Computed values

compound & space group & theory & mean distance from the Ge site to its 5 nearest neighbours [Å] \\
\hline
Ge6C5 & C2/m & GGA-PBEsol & 2.179 \\